First-principles data

compound & symmetry & system & theory & modulus of rigidity [GPa] & modulus of elasticity [GPa] \\
\hline
Ta$_{3}$Mo$_{2}$C$_{4}$ & #164 & nonmagnetic calculation & DFT-r2SCAN & 142 & 369 \\
D03 LaMg$_{3}$ & - & - & DFT-r2SCAN & 29 & 70 \\